DFT results

Within DFT (PBEsol), a (10-10) film of Mg3Y3Zn2Al (about 13 Å thick (on the ordered crystal's own axes), with Dy for the outermost Y) is found to have a density of states within about 0.2 eV of the Fermi level of 1.452 states/eV per atom, a spin polarisation near the Fermi level of -47.71 % and a largest spin moment on one atom of 4.537 μB.
the ScZrSnC(11-20) surface [P-6m2] (6.7 Å thick) was studied in r2SCAN meta-GGA, where its density of states within about 0.2 eV of the Fermi level equals 0.572 states/eV per atom.
Within r²SCAN+SOC, Pt5Zn4Ga [P4/mmm] is found to have a density of states within about 0.2 eV of the Fermi level of 0.225 states/eV per atom.
Within DFT (PBEsol), TaGeSb [P4/nmm] is found to have a density of states within about 0.2 eV of the Fermi level of 0.310 states/eV per atom, a shear modulus (Hill average) of 89.19 GPa, a Young's modulus (Hill average) of 220.8 GPa, an elastic constant C11 of 221.8 GPa, an elastic constant C12 of 98.99 GPa and an elastic constant C13 of 84.16 GPa.
A film, in (0001) orientation, of Y3Co2 (thickness t ≈ 12 Å) was studied in vdW-DF-cx+U+SOC, where its density of states within about 0.2 eV of the Fermi level equals 0.731 states/eV per atom.
A film, in (11-20) orientation, of SrCuAs (≈8-Å-thick layer with the outermost As substituted by Bi, indices in the ordered crystal's lattice basis) was studied in TM, where its density of states within about 0.2 eV of the Fermi level equals 0.349 states/eV per atom.
Within DFT-LDA, Hf5In2 [C2/m] is found to have a density of states within about 0.2 eV of the Fermi level of 0.960 states/eV per atom.
A free-standing 2D crystal of HfTaSe [P4/nmm] (3 ML) was studied in vdW-DF3-opt2, where its density of states within about 0.2 eV of the Fermi level equals 0.608 states/eV per atom.